We ran r2SCAN on IrScGe (Pnma) and found that its unscreened plasma energy of free electrons is 1.81 eV, its least unscreened plasma energy over polarisations is 1.45 eV, its lowest plasmon is 19.67 eV, its sunlight absorbed by an opaque piece is 52 %, its daylight through a 10 nm film is 25 % and its width of hyperbolic range is 0.00 eV.